Simulation summary

## RaHgTeS in Cmc2$_1$, No. 36
r²SCAN with independent particles and vdW-DF-cx's gap, at long wavelengths results
IPA birefringence Δn(0) in the static limit: 0.439
static refractive index in the independent-particle approximation: 3.01

## AgSnF$_7$ in Cm, No. 8
r²SCAN with independent particles and HSE06's gap, at long wavelengths results
IPA birefringence Δn(0) in the static limit: 0.284
static refractive index in the independent-particle approximation: 1.66

## Ba$_3$Zn$_2$As$_2$O$_2$ in C2/m, No. 12
r²SCAN with independent particles and r²SCAN's gap, at long wavelengths results
IPA birefringence Δn(0) in the static limit: 0.170
static refractive index in the independent-particle approximation: 2.86

## 3R-cuprous aluminate
r²SCAN+rVV10 with independent particles and HSE06's gap, at long wavelengths results
IPA birefringence Δn(0) in the static limit: 0.290
static refractive index in the independent-particle approximation: 2.15

## Li$_2$Ge$_3$ON$_4$ in Pca2$_1$, No. 29
r²SCAN+rVV10 with independent particles and HSE06's gap, at long wavelengths results
IPA birefringence Δn(0) in the static limit: 0.022
static refractive index in the independent-particle approximation: 2.04

## K$_2$AgAs in Cmcm, No. 63
r²SCAN+rVV10 with independent particles and r²SCAN+rVV10's gap, at long wavelengths results
IPA birefringence Δn(0) in the static limit: 0.486
static refractive index in the independent-particle approximation: 2.70

## GeSiP$_2$ in P3m1, No. 156
r²SCAN+rVV10 with independent particles and HSE06's gap, at long wavelengths results
IPA birefringence Δn(0) in the static limit: 0.197
static refractive index in the independent-particle approximation: 3.09

## Rb$_6$(TeO$_3$)TeF$_2$ in P3m1, No. 156
r²SCAN with independent particles and HSE06's gap, at long wavelengths results
IPA birefringence Δn(0) in the static limit: 0.058
static refractive index in the independent-particle approximation: 1.78

## W$_4$P$_4$Se$_5$S$_6$ in P3, No. 143
r²SCAN+rVV10 with independent particles and HSE06's gap, at long wavelengths results
IPA birefringence Δn(0) in the static limit: 0.324
static refractive index in the independent-particle approximation: 2.87

## KCdP in P4/nmm, No. 129
r²SCAN+rVV10 with independent particles and HSE06's gap, at long wavelengths results
IPA birefringence Δn(0) in the static limit: 0.166
static refractive index in the independent-particle approximation: 2.80

## KMoAsO$_6$ in P312, No. 149
r²SCAN with independent particles and HSE06's gap, at long wavelengths results
IPA birefringence Δn(0) in the static limit: 0.203
static refractive index in the independent-particle approximation: 2.02

## Sr$_5$Hg$_7$Ti$_{12}$O$_{36}$ in Immm, No. 71
r²SCAN with independent particles and HSE06's gap, at long wavelengths results
IPA birefringence Δn(0) in the static limit: 0.079

## GaO (gallium monoxide) in Pnnm, No. 58
r²SCAN+rVV10 with independent particles and HSE06's gap, at long wavelengths results
IPA birefringence Δn(0) in the static limit: 0.175
static refractive index in the independent-particle approximation: 1.98

## Ca3AsCl3 in Pm-3m
r²SCAN with independent particles and HSE06's gap, at long wavelengths results
IPA birefringence Δn(0) in the static limit: 0.000
static refractive index in the independent-particle approximation: 2.02

## Tc$_4$O$_{11}$F$_6$ in P$\bar{1}$, No. 2
r²SCAN+rVV10 with independent particles and HSE06's gap, at long wavelengths results
IPA birefringence Δn(0) in the static limit: 0.251
static refractive index in the independent-particle approximation: 2.17

## Rb2CdTiSe4 in Fddd
r²SCAN with independent particles and HSE06's gap, at long wavelengths results
IPA birefringence Δn(0) in the static limit: 0.108
static refractive index in the independent-particle approximation: 2.13